Computed values

Formula & Case & Method & Remark & Result \\
\hline
Ga dangling bond (backed by three As) with added H near the interface of HfO2 on GaAs(110) & d = 0.9 Å into GaAs, measured from interface 1 (HfO$_2$ on the upper (110) face of GaAs) & HSE06 hybrid DFT & one site in one model; one charge is only metastable; a lower structure may be missing; this method missed its lab check & energy of the 0/-2 transition level relative to the valence-band edge of GaAs 1.33 eV \\
Ga dangling bond with two As and one O back-bond near the Al$_2$O$_3$/Ga-terminated GaAs(001) interface & within GaAs at 0.5 Å from interface 2, formed by Al$_2$O$_3$ and the lower GaAs(001) surface ending in a cation plane & HISS & one site in one model; the same calculation in HSE06 failed its lab check on Si and SiC & energy of the +1/0 transition level relative to the valence-band edge of GaAs 1.04 eV; energy of the 0/-1 transition level relative to the valence-band edge of GaAs 1.34 eV \\